NiMnYGe2 (100) surface (I-4m2), 8.0 Å slab
functional: DFT (LDA)
electron work function: 4.3 eV

FeCo3Ge (Cmcm)
functional: DFT-r2SCAN
lattice parameter a: 4.003 Å
unit-cell parameter b: 14.27 Å
cell length c: 4.009 Å
crystal density: 8.851 g/cm3
mean nearest-neighbour distance: 2.446 Å
minimum nearest-neighbour distance: 2.443 Å

thenardite-type cadmium orthosilicate (001) surface, 14.8 Å slab
functional: DFT-r2SCAN
conduction band minimum below the vacuum level: 5.1 eV

BiSbS3 (C2/m), 2D form, layer number N = 1
functional: r2SCAN+D3(BJ)
energy of cleavage: 0.3 J m-2

MnMgSe2O8 (I-4m2), neutral O monovacancy (site 2 of 2), supercell of 36 atoms
functional: MVS
M_tot per cell: 14.99 Bohr magnetons
maximum local spin moment: 4.592 Bohr magnetons

Zn2Au2Ba3P4 (P-3m1), neutral Au monovacancy, 33 atoms per supercell, pure elements as reference
functional: DFT-HSE06
remark: doubtful: it includes the strain energy of another functional's geometry
formation enthalpy: 1.0 eV

InCu2Sc2 (100) surface (P4/mbm), 10.7 Å slab
functional: DFT (LDA)
DOS near E_F (about ±0.2 eV): 0.959 states/eV per atom

Mo4TaSi3 (C2/c), neutral Si monovacancy (next to 8 Mo and 2 Ta), supercell of 32 atoms
functional: optB88-vdW
DOS near E_F (about ±0.4 eV): 0.643 states/eV per atom

Co4ZrP2 (P42/mnm)
functional: DFT-r2SCAN
remark: doubtful
lowest zone-center optical phonon frequency (negative if imaginary): 122.8 cm^-1

Li2CsSb (Pmmn)
functional: HISS
computed width of the largest electronic gap close to E_F: 1.630 eV
computed gap between the highest occupied and lowest unoccupied levels: 1.630 eV

moissanite-6H (silicon carbide), Mo substitutional on Si (site 3 of 3), on 1 of 24 sublattice sites
functional: DFT-HSE06
remark: doubtful
computed width of the largest electronic gap close to E_F: 1.246 eV
measured: undoped SiC (6H, P63mc): band gap 2.9 eV (298 K)

MnN (I4/m), (101) surface, 8.3 Å film
functional: DFT-PBEsol
net magnetization: 0.2 μB/atom

Zr2Mg (10-11) surface (C2/m), 13.7 Å slab
functional: DFT-HSE06
DOS near E_F (about ±0.2 eV): 0.637 states/eV per atom

Ge6S3Se2Te (Cm), neutral Se-on-Ge antisite (next to 4 S, 1 Se and 1 Te), 36-atom cell
functional: DFT-HSE06
computed width of the largest electronic gap close to E_F: 0.501 eV
computed gap between the highest occupied and lowest unoccupied levels: 0.000 eV

ordered In0.8Ga0.2P0.6As0.4 (100) surface (Imm2), 4.1 Å slab
functional: HSEsol
conduction band minimum below the vacuum level: 3.5 eV

protactinium tetrachloride (PaCl4) (I41/amd), (001) slab, 11.2 Å slab
functional: DFT-r2SCAN
remark: doubtful: it includes the strain energy of another functional's geometry
surface energy σ: 0.0 J m-2

Au5Ba2As3 (P-4m2)
functional: MS0
DOS near E_F (about ±0.4 eV): 0.288 states/eV per atom

BiAg3Te4 (C2/m), neutral Ag-on-Te antisite defect (next to 5 Ag and 1 Bi), 24 atoms per supercell, pure elements as reference
functional: OFR2
remark: doubtful: it includes the strain energy of another functional's geometry
formation enthalpy: 1.3 eV

CaHgBr2 (R-3m)
functional: DFT-PBEsol
remark: without LO-TO splitting
highest phonon wavenumber at q = 0 (without LO–TO splitting): 242 cm^-1

BeTe (R-3m), As substituting for Te, 1 in 26
functional: DFT (LDA)
remark: doubtful: it includes the strain energy of another functional's geometry
energy of substitution: 0.8 eV

MnAuO3 (P-1), H substituting for O (next to 1 Au and 2 Mn), 1 in 18
functional: DFT-HSE06
remark: not the ground state
computed width of the largest electronic gap close to E_F: 1.772 eV
computed gap between the highest occupied and lowest unoccupied levels: 1.772 eV
M_tot per cell: 25 Bohr magnetons
maximum local spin moment: 4.210 Bohr magnetons

Rh3Mn2Mg (101) surface (P4/mmm), 11.4 Å slab
functional: DFT-HSE06
electron work function: 3.8 eV

Ag5Au4 (100) surface (I4/mmm), 8.6 Å slab
functional: DFT (LDA)
remark: doubtful: it includes the strain energy of another functional's geometry
surface energy σ: 1.5 J m-2

Ga2CoIr2FeHf2 (P-4m2), Al substitutional on Ga, 12.5% Al-doped
functional: DFT-r2SCAN
DOS near E_F (about ±0.4 eV): 0.222 states/eV per atom
spin polarization ratio near the Fermi energy: 24.81 %
M_tot per cell: 3.969 Bohr magnetons
maximum local spin moment: 1.355 Bohr magnetons